First-principles data

| crystal | system | theory | remark | interlayer electrostatic potential difference (top minus bottom, averaged over each layer's atoms) [mV] |
|---|---|---|---|---|
| 2L GaS in the parallel AbbA BccB structure | under a vertical pressure of 1 GPa, sites lettered from the bottom, anions in capitals | rev-vdW-DF2 with spin-orbit coupling | not checked against measurements | -23.2 |